Simulation summary

Formula	System	Method	Remark	Quadrupole coupling C_Q of ¹⁷O [MHz]	Field-gradient asymmetry η
amorphous InGaZnO4 with a low mass density of 5.24 g cm⁻³	O atom (bonded to 3 In; 3.61 Å from the defect) at interstitial H (charge -1; as a hydroxyl; nearest metals Zn at 2.4 Å, In at 2.7 Å, Zn at 2.8 Å, In at 2.9 Å and In at 2.9 Å)	r²SCAN	such values missed their lab check; a learned potential made the glass; it may ionize in a larger cell; metals trap two of the electrons, and in HSE06 such forms are almost never as stable as charge +1	6.21	0.21